When the gas-phase dissociative electron attachment e⁻ + MoBr2(CO)3 → MoBr(CO)3⁻ + Br is calculated with B2GP-PLYP-D3(BJ)//ωB97X-D3(BJ) (remark: not checked against measurements; a ground state's spin is unsure), the thermochemical reaction threshold ΔE(0 K) is -1.09 eV.
We ran CCSD(T)//ωB97X-D3(BJ) on the gas-phase dissociative ionization e⁻ + NEtMe → NEt⁺ (rearranged) + CH3 + 2 e⁻ (parent molecule: ethylmethylaminyl radical) (remark: not checked against measurements) and found that its thermochemical reaction threshold ΔE(0 K) is 10.04 eV.
When the gas-phase dissociative ionization e⁻ + ZrCpF2 → ZrCpF⁺ + F + 2 e⁻ is calculated with B2GP-PLYP-D3(BJ)//ωB97X-D3(BJ) (remark: not checked against measurements), the thermochemical reaction threshold ΔE(0 K) is 12.77 eV.
We ran B2GP-PLYP-D3(BJ)//ωB97X-D3(BJ) on ScCl2(OH2)⁻ formation by electron attachment to gas-phase ScCl3(OH2) with loss of a neutral chlorine atom (remark: not checked against measurements) and found that its thermochemical reaction threshold ΔE(0 K) is 4.45 eV.